{"formula": "Al5As2PSb2", "sg": "C2, monoclinic", "xc": "WC", "remark": "doubtful: it includes the strain energy of another functional's geometry", "Al5As3Sb2–Al5P3Sb2 mixing energy (C2 endmembers as reference) [meV/atom]": 0.573}